Calculated properties

La2Zn5Sn intermetallic (Cmcm, No. 63) by r2SCAN → resistivity × MFP, worst axis 46.3 ×10⁻¹⁶ Ω m²
KAgPb2 intermetallic (Cmcm, No. 63) by r2SCAN → resistivity × MFP, worst axis 47.2 ×10⁻¹⁶ Ω m²
Cu8GaAl2 intermetallic (C2/m, No. 12) by r2SCAN → resistivity × MFP, worst axis 9.65 ×10⁻¹⁶ Ω m²
ScNi9Sb2 (scandium nickel antimonide) (P4/mmm, No. 123) by r2SCAN → resistivity × MFP, worst axis 62.9 ×10⁻¹⁶ Ω m²
SrYGa4 intermetallic (I-4m2, No. 119) by r2SCAN → resistivity × MFP, worst axis 23.6 ×10⁻¹⁶ Ω m²
LaCu2GaAl (P4/nmm) by r2SCAN → resistivity × MFP, worst axis 16.3 ×10⁻¹⁶ Ω m²
RhPd2Ga3 intermetallic (P4/mmm, No. 123) by r2SCAN → resistivity × MFP, worst axis 12.0 ×10⁻¹⁶ Ω m²
LaRh4In6 (I-42m) by r2SCAN → resistivity × MFP, worst axis 33.9 ×10⁻¹⁶ Ω m²
Hf2FeRu intermetallic (P4/mmm, No. 123) by r2SCAN → resistivity × MFP, worst axis 25.6 ×10⁻¹⁶ Ω m²
YScHf2As4 (yttrium scandium hafnium arsenide) (P2/m, No. 10) by r2SCAN → resistivity × MFP, worst axis 17.0 ×10⁻¹⁶ Ω m²
CaY2Se3 (calcium yttrium selenide) (Immm, No. 71) by r2SCAN → resistivity × MFP, worst axis 22.9 ×10⁻¹⁶ Ω m²
FePd5Cu2 intermetallic (Fmm2, No. 42) by r2SCAN → resistivity × MFP, worst axis 16.4 ×10⁻¹⁶ Ω m², spin polarisation of the current 51 %
MgAu5Al intermetallic (P4/mmm, No. 123) by r2SCAN → resistivity × MFP, worst axis 11.0 ×10⁻¹⁶ Ω m²
IrSn4 (I41/acd) by r2SCAN → resistivity × MFP, worst axis 28.2 ×10⁻¹⁶ Ω m²
Sc5IrGa2 intermetallic (I4/mcm, No. 140) by r2SCAN → resistivity × MFP, worst axis 43.3 ×10⁻¹⁶ Ω m²
Ba2Au4Zn3Ge (barium gold zinc germanide) (P-4m2, No. 115) by r2SCAN → resistivity × MFP, worst axis 52.8 ×10⁻¹⁶ Ω m²
hcp Al by r2SCAN → resistivity × MFP, worst axis 5.35 ×10⁻¹⁶ Ω m²
Ca4PuH10 (calcium plutonium hydride) (R-3m, No. 166) by r2SCAN → resistivity × MFP, worst axis 734 ×10⁻¹⁶ Ω m², spin polarisation of the current 1 %
SrCaPtAg intermetallic (Amm2, No. 38) by r2SCAN → resistivity × MFP, worst axis 32.4 ×10⁻¹⁶ Ω m²
Nb3SnH2 (niobium tin hydride) (Ama2, No. 40) by r2SCAN → resistivity × MFP, worst axis 15.6 ×10⁻¹⁶ Ω m²
Ba2MgGa intermetallic (Cmcm, No. 63) by r2SCAN → resistivity × MFP, worst axis 74.5 ×10⁻¹⁶ Ω m², spin polarisation of the current 31 %
Ag5GaAl intermetallic (Cmcm, No. 63) by r2SCAN → resistivity × MFP, worst axis 22.4 ×10⁻¹⁶ Ω m²
Ca2Ni3GaSi4 (P-4m2) by r2SCAN → resistivity × MFP, worst axis 21.5 ×10⁻¹⁶ Ω m²
Ag4ZnSn intermetallic (P4/mmm, No. 123) by r2SCAN → resistivity × MFP, worst axis 14.6 ×10⁻¹⁶ Ω m²
Ca4PdPt intermetallic (C2/c, No. 15) by r2SCAN → resistivity × MFP, worst axis 50.2 ×10⁻¹⁶ Ω m²
Sc2MgGa3 (Fmmm) by r2SCAN → resistivity × MFP, worst axis 25.7 ×10⁻¹⁶ Ω m²
Ca2In2Bi3 intermetallic (C2/m, No. 12) by r2SCAN+rVV10 → resistivity × MFP, worst axis 278 ×10⁻¹⁶ Ω m²
NbCuAl (I4mm) by r2SCAN → resistivity × MFP, worst axis 37.5 ×10⁻¹⁶ Ω m²
Rh4GaSi3 (rhodium gallium silicide) (R3, No. 146) by r2SCAN → resistivity × MFP, worst axis 16.2 ×10⁻¹⁶ Ω m²
Ba3Fe2ZrO9 (barium iron zirconium oxide) (P-3m1, No. 164) by r2SCAN+U → resistivity × MFP, worst axis 108 ×10⁻¹⁶ Ω m², spin polarisation of the current 100 %
BiSc6Se2S3 (C2/m) by r2SCAN → resistivity × MFP, worst axis 41.3 ×10⁻¹⁶ Ω m²
Hf4SnSb7 (hafnium tin antimonide) (Pm, No. 6) by r2SCAN → resistivity × MFP, worst axis 184 ×10⁻¹⁶ Ω m²